Simulation summary

transition-state theory on HSE06-D3(BJ)//r2SCAN+rVV10 run on a-SiO2 with an OH site density of 4.1 sites/nm², reaction O-H* + HfCl4 → O-HfCl3* + HCl at a full inhibitor layer of bis(dimethylamino)dimethylsilane (bound by SiMe2(NMe2)2 + H* → SiC4H12N* + C2H7N; 2.1 per nm²), 10 Pa gas pressure, 1.45 nm² cell (remark: not checked against measurements; from a constrained structure, not a true saddle; one patch of a glass that a learned potential made; the slab has a lower form; the top may be a constrained point on the way into the layer; with estimated vibrations) finished: Arrhenius activation energy of the surface reaction starting from the adsorbed state at 250 °C = 0.54 eV, decadic logarithm of the rate coefficient in s⁻¹ for reaction out of the adsorbed state at 250 °C = 7.9, lg(k_rev/s⁻¹), T = 250 °C = 10.6, log10 of the reactive uptake coefficient at 250 °C = -0.2